Formula; Space group; System; Functional; Remark; Result
Al2Ca; Fd-3m; stoichiometric crystal; RPBE + transition-state theory with r2SCAN vibrations; "the same calculation in r2SCAN missed its lab check on diffusion in compounds; a lower path may exist"; "Arrhenius activation energy at 300 °C of the net-transport (not tracer) diffusivity of Ca 1.93 eV; log10 of the net-transport (not tracer) diffusivity of Ca in cm²/s at 100 °C -28.1; log10 of the net-transport (not tracer) diffusivity of Ca in cm²/s at 300 °C -19.0; log10 of the net-transport (not tracer) diffusivity of Ca in cm²/s at 400 °C -16.5"
monoclinic hafnium(IV) oxide; P21/c, No. 14; substitutional tungsten impurity at the hafnium site (WHf), total magnetization (μB): 2 for q = 0, 3 for q = -1; DD-r2SCAN; "the host also self-traps holes; such values missed their lab check"; vertical emission energy if radiative (hole capture at charge -1) 3.86 eV
bond-cleaving attack of water, assisted by F⁻, on the Si–N bond of the Si3N4 cluster model Si(NH2)2F-NHSiH3 in the aqueous phase; -; microsolvated by 3 extra waters, 1 mol/L etchant, associative route; LC-ωPBE-D3(BJ)/SMD//B3LYP-D4; "this method missed its lab check; the change with temperature is unreliable; probably overstates the barrier, as another protonated group would leave first; ωB97M-V's Si-N barriers are far below those from measured etch rates"; log10 of the Eyring rate per bond in s⁻¹ (80 °C, 1 mol/L of etchant) 1.4
(31-40) 180° domain wall in wurtzite AlN; -; an IDB* broken by a kink at every 3.5 cells, which steps forward by shifting these kinks along, with both directions across the polar axis strained by -3%; r2SCAN+rVV10; this method missed its lab check; expansion across the wall 3 pm
gaseous Te(tBu)2; -; name: bis(tert-butyl)tellurium; ωB97M-V//ωB97X-D3(BJ); not checked against measurements; "vertical ionization energy 7.36 eV; adiabatic ionization energy 7.28 eV; adiabatic electron affinity (the anion is in loosely held pieces) 0.10 eV"
La in place of Hf paired with a vacancy of O at the 180° domain wall on (110) in polar orthorhombic (Pca21) HfO2; -; with the tetragonal pattern reversed and the polar layers in register, charge +1, defect at (0, 0, 0) and (0.25, -0.25, 0.25) of the non-polar parent's cell, 3-fold O site, one defect per 73 Å² of wall; r2SCAN+rVV10; "not checked against measurements; uncorrected for its images' field, which can attract the wall"; size of its energy difference between the two domains 0.001 eV
pseudomorphic Pd film on the bare ZrN(100) surface; -; -; rev-vdW-DF2; the same calculation in r2SCAN+rVV10 missed its lab check on wetting; "energy per atom to add monolayer 1 from the unstrained bulk metal (negative if it wets) 0.44 eV; energy per atom to add monolayer 2 from the unstrained bulk metal -0.08 eV; energy per atom to add monolayer 3 from the unstrained bulk metal 0.02 eV; change in surface energy from the first monolayer, against the bulk metal 0.67 J/m²; binding energy per atom of the first monolayer against free atoms (positive if bound) 3.58 eV"
Ce-doped tetragonal ZrO2 (P42/nmc) with 6.25% of the cation sites substituted; -; epitaxially strained to the (111) plane of the polar phase at 0% biaxial strain, in its own lowest-energy orientation, single Zr30Ce2O64 SQS; r²SCAN; the same calculation in r2SCAN+rVV10 missed its lab check; energy relative to the polar Pca21 film 21.8 meV per formula unit
inverse spinel dizinc stannate; P4122, No. 91; substitutional bismuth impurity at the tin site (BiSn); HSE; "a charge may not be stable; this method missed its lab check on levels"; emission width at 300 K (hole capture at charge 0) 0.68 eV
step in which adsorbed MoO2F2 and adsorbed Si react to give adsorbed MoO2F and adsorbed SiF on Mo(110); -; -; harmonic transition-state theory on r2SCAN+rVV10//rev-vdW-DF2; the same calculation in rev-vdW-DF2 missed its lab check on barriers; "log10 of the forward rate constant in s⁻¹ (200 °C, per site at unit coverages) 7.6; log10 of the forward rate constant in s⁻¹ (300 °C, per site at unit coverages) 8.5; log10 of the forward rate constant in s⁻¹ (400 °C, per site at unit coverages) 9.1; log10 of the backward rate constant in s⁻¹ (300 °C, per site at unit coverages) 3.1"
gaseous iPr-fmd; -; name: the neutral radical of the N,N'-diisopropylformamidinato ligand; PBE0-D3(BJ)//ωB97X-D3(BJ); not checked against measurements; "vertical ionization energy 8.85 eV; adiabatic ionization energy (the cation is rearranged) 5.69 eV; vertical electron affinity 1.70 eV; anion vertical detachment energy 1.97 eV"
the aqueous cleavage of the In-O bond of In(OH)2(H2O)-OIn(OH)2(H2O) (a cluster model of In2O3) by HF; -; 3 further explicit waters, etchant at 1 mol/L, an alternative to the lowest path found, a path on which the metal first binds the new group; ωB97M-V/C-PCM//B3LYP-D4; "this method missed its lab check; the metal has fewer neighbors than in many solids, so may react far more easily than its film; the metal may hold too few waters; ωB97M-V's barriers on metals are below measured ones; forms with a further bridge, which can be much lower, were left out"; Gibbs energy barrier at 25 °C (largest rise from the reactants or any minimum reached first) 77.5 kJ/mol
alpha-aluminum(III) oxide; -; carbon-carbon pair (CAl–CO), charge +3, C1 symmetry, atom: the defect's C with the shorter distance to its nearest O, with 3 O and 1 C as neighbours; r²SCAN; the structure may be metastable in r2SCAN; "single-atom (Einstein) wavenumber (stiffest axis, with all other atoms held) 1139 cm-1; single-atom (Einstein) wavenumber (middle axis, with all other atoms held) 984 cm-1; single-atom (Einstein) wavenumber (softest axis, with all other atoms held) 732 cm-1"
β-Si3N4(0001) surface with OH and NH densities of 6.0 and 6.0 nm⁻², respectively; -; reaction O-H* + Mo(cht)(CO)3 → O-Mo(CO)3(cht·H)* (Mo(cht)(CO)3 = tricarbonyl(cycloheptatriene)molybdenum), 10 Pa gas pressure, 1.50 nm² cell; transition-state theory on rev-vdW-DF2//r2SCAN+rVV10; "this method missed its lab check on sticking probabilities; the product can fall back, so it assumes a further step that takes 1 s; the slab has a lower form; with estimated vibrations"; "log10 of the net rate per site in s⁻¹, ignoring competing reactions (150 °C) -11.2; log10 of the net rate per site in s⁻¹, ignoring competing reactions (250 °C) -12.1; log10 of the net rate per site in s⁻¹, ignoring competing reactions (350 °C) -12.6; log10 of the net rate per site in s⁻¹, ignoring competing reactions (450 °C) -13.0"
W4Cl16S4 in the solid state; -; P21/c molecular crystal with 2 formula units in the primitive unit cell; rev-vdW-DF2; "this method missed its lab check on differences between like compounds; melting and decomposition are ignored; this functional's sublimation energies depend on the pseudopotentials"; "log10 of the vapor pressure in Pa (0 °C) -0.7; log10 of the vapor pressure in Pa (25 °C) 0.6; log10 of the vapor pressure in Pa (50 °C) 1.6; log10 of the vapor pressure in Pa (100 °C) 3.4; sublimation temperature at a vapor pressure of 1 Torr 335 K"
CH3C-covered Al-terminated θ-CuAl2(001); -; surface cell area 1.46 nm²; RPBE//rev-vdW-DF2; "not checked against measurements; the surface itself rearranges"; "mean formation energy per adsorbate (5.5 per nm², against CH4(g) and H2(g)) 1.97 eV; mean formation energy per adsorbate (6.8 per nm², against CH4(g) and H2(g)) 2.35 eV; mean formation energy per adsorbate (8.2 per nm², against CH4(g) and H2(g)) 2.61 eV; mean formation energy per adsorbate (8.9 per nm², against CH4(g) and H2(g)) 2.86 eV; mean formation energy per adsorbate (9.6 per nm², against CH4(g) and H2(g)) 3.08 eV; mean formation energy per adsorbate (10.9 per nm², against CH4(g) and H2(g)) 3.43 eV"
gaseous Si(allyl)Cl3; -; name: (allyl)trichlorosilane; ωB97X-D3(BJ); -; "shortest Si-C distance (center to ligand) 1.853 Å; longest Si-C distance (center to ligand) 3.698 Å; Si-Cl distance (center to ligand) 2.031 Å; smallest Cl-Si-Cl angle 108 degrees; largest Cl-Si-Cl angle 109 degrees; smallest Cl-Si-allyl angle 92 degrees"
gaseous GaMe3(AsH3)⁺; -; doublet, cation of: (arsine)trimethylgallium; ωB97X-D3(BJ); -; "shortest Ga-C distance (center to ligand) 1.943 Å; longest Ga-C distance (center to ligand) 2.404 Å; Ga-As distance 2.585 Å; smallest As-Ga-C angle 95 degrees; largest As-Ga-C angle 105 degrees; smallest C-Ga-C angle 99 degrees"
aqueous cleavage of the Si-Si bond of SiH(OH)-SiH2 in the ring SiH(OH)(SiH2)4 (a cluster model of amorphous silicon) by HF; -; microsolvated by 3 extra waters, 1 mol/L etchant, associative route; ωB97M-V/C-PCM//B3LYP-D4; this method missed its lab check; "Gibbs energy of the reactant complex relative to the separated reactants (25 °C) 23.4 kJ/mol; Gibbs energy of the first transition state relative to the separated reactants (Si-F forms and 2 H transfers, 25 °C) 67.5 kJ/mol; Gibbs energy of the first intermediate relative to the separated reactants (adduct, 25 °C) 58.1 kJ/mol; Gibbs energy of the second transition state relative to the separated reactants (Si-Si breaks, 25 °C) 78.4 kJ/mol; Gibbs energy of the second intermediate relative to the separated reactants (with the bond broken and a new group on the center, 25 °C) 63.8 kJ/mol; Gibbs energy of the product complex relative to the separated reactants (25 °C) -98.7 kJ/mol"
amorphous InGaZnO4 of low density (4.75 g/cm³); -; "Ga atom (neighbours O at 1.90, 1.91, 1.95, 2.06 and 2.15 Å; nearest metal In at 3.11 Å; 2.55 Å from the defect) at interstitial H (charge +1; as a hydroxyl; nearest metals Zn at 2.5 Å, Ga at 2.6 Å, Zn at 2.6 Å, In at 2.6 Å and In at 2.8 Å)"; r²SCAN; "not checked against measurements; a learned potential made the glass; without the cell's charged background, about 0.2 eV higher per unit of positive charge; with the core hole its sign may differ"; "initial-state Ga 1s binding-energy shift (relative to its element's mean in the defect-free film) 0.88 eV; initial-state Ga 1s binding-energy shift (relative to the same atom without the defect) 0.57 eV"
amorphous WO3 with 4.1 OH per nm² (a model of tungsten's native oxide); -; "reaction O-H* + Ru(EtCp)2 → O-Ru(EtCp)* + EtCpH (Ru(EtCp)2 = bis(ethylcyclopentadienyl)ruthenium) at a full inhibitor layer of butylphosphonic acid (bound by BuPO3H2 + OH* → PC4H10O3* + H2O; 1.4 per nm²), less one molecule per cell,, 1.46 nm² cell, gas at 10 Pa"; transition-state theory on rev-vdW-DF2//r2SCAN+rVV10; "not checked against measurements; from a constrained structure, not a true saddle; one patch of a glass that a learned potential made; with estimated vibrations"; "Arrhenius activation energy of the reaction from the adsorbed state (250 °C) 1.13 eV; log10 of the rate constant of the reaction from the adsorbed state in s⁻¹ (250 °C) 2.3; log10 of the reverse rate constant in s⁻¹ (250 °C) 12.2; log10 of the reaction probability per collision (250 °C) -5.8"
4H-carborundum; -; oxygen interstitial (O_{i}), 4H, q = -2, n_def = 1×10²⁰ cm⁻³, without phonon-carrier scattering, isotropic average; PBEsol (partly with r2SCAN force constants) + T-matrix and Boltzmann transport; "the same calculation in r2SCAN missed its lab check on dopants that give free carriers; the defect's scattering is probably a little low"; "lattice thermal conductivity at 200 K 443 W/(m K); lattice thermal conductivity at 400 K 180 W/(m K); lattice thermal conductivity at 600 K 117 W/(m K)"
a-Al2O3-coated a-InGa3Zn2O8; -; "O atom (bonded to 1 H at 0.98 Å and 2 Al at 1.78 to 1.87 Å; bonded to the added H; 2.4 Å into the amorphous Al2O3 from the interface) at an O vacancy with added 2 H (charge +4; 1.1 Å into the amorphous Al2O3 from the interface) in a stack"; r2SCAN ΔSCF on HSE06 geometries; "atoms' shifts narrowly missed their lab check; one small model of the interface; includes a wider rearrangement of the stack; atoms move off their sites; the passivant doesn't stay bonded at the defect"; core-level O 1s binding-energy shift (relative to the same atom without the defect) 2.91 eV
TiSi2 (titanium disilicide); Fddd, No. 70; substitutional silver impurity at the silicon site (AgSi), rich limits from the elemental reference phases or the onset of spontaneous vacancy formation, neglecting secondary compound phases; r²SCAN; not checked against measurements; "solution energy (Ti-rich, Ag from bulk Ag) 1.60 eV; solution energy (Si-rich, Ag from bulk Ag) 2.40 eV"
reactant complex of the gas-phase reaction Zr(N(CH3)2)4 + Si(OH)(NH2)3 → Zr(OSi(NH2)3)(N(CH3)2)3 + HN(CH3)2; -; "singlet; second reactant: a molecular model of a silanol on nitride; surface modeled: silicon nitride"; PW6B95-D3(BJ)//ωB97X-D3(BJ); not checked against measurements; enthalpy at 298 K relative to the separated reactants -63.3 kJ/mol
the gas-phase ion-pair formation e⁻ + nPr → C2H4⁺ + CH3⁻ + e⁻; -; parent molecule: propyl radical; PBE0-D3(BJ)//ωB97X-D3(BJ); not checked against measurements; thermochemical threshold energy at 0 K 11.46 eV
clean TiN(100) surface; -; "MoO2Br2 adsorbed on a full inhibitor layer of bis(dimethylamino)dimethylsilane (bound by SiMe2(NMe2)2 → SiC4H12N* + C2H6N*; 1.1 per nm²), 1.78 nm² supercell"; rev-vdW-DF2//r2SCAN+rVV10; not checked against measurements; molecular adsorption energy (negative if bound) -3.38 eV
clean Ru(0001) surface; -; "dicarbonyl(cyclopentadienyl)(ethyl)ruthenium adsorbed on a full inhibitor layer of acetylacetone (enol) (bound by Hacac → C5H7O2* + ½ H2; 2.5 per nm²), less one molecule per cell,, 10 Pa gas pressure, 1.57 nm² cell"; transition-state theory on rev-vdW-DF2//r2SCAN+rVV10; "not checked against measurements; it binds more strongly between the inhibitors; rates may be too high at low temperature; with estimated vibrations"; log10 of the equilibrium fractional coverage by the intact molecule, ignoring reactions (250 °C) -7.7
wurtzite ZnO with Mg on 16.7% of the cation sites; -; (0001) film at -1% biaxial strain, one quasi-random Zn40Mg8O48 cell, lowest unconstrained path found for polarization reversal in 48 formula units; HSE06 on r2SCAN+rVV10 geometries; -; calculated band gap (at the transition state) 2.94 eV
electron-attachment-induced fragmentation of vapor-phase BFI2 into BFI⁻ and neutral I; -; -; r2SCAN-D4//ωB97X-D3(BJ); not checked against measurements; thermochemical threshold energy at 0 K 1.59 eV
wurtzite-type Al0.83Sc0.17N with lanthanum substituted on 12.5% of the cation sites; -; unstressed, one Al34Sc8La6N48 SQS, uniform polarity inversion across the flat-layer hexagonal state; GGA-PBEsol; not checked against measurements; "switching barrier 152.7 meV per formula unit; energy of the reversed state relative to the start, with the dopants left in place 3.0 meV per formula unit; spontaneous polarization (half the charge switched along c) 111.1 μC/cm²"
Pd2Si; P-62m; H migration by the interstitial mechanism, no tunneling, in the fastest direction, within the (001) plane, under 1 bar of H2, as if the solution stayed dilute and no compound formed; r2SCAN+rVV10 + harmonic transition-state theory on rescaled r2SCAN geometries and vibrations; not checked against measurements; "log10 of the permeability in atoms/(m s) (100 °C) 7.7; log10 of the permeability in atoms/(m s) (400 °C) 12.7; log10 of the permeability in atoms/(m s) (800 °C) 15.1"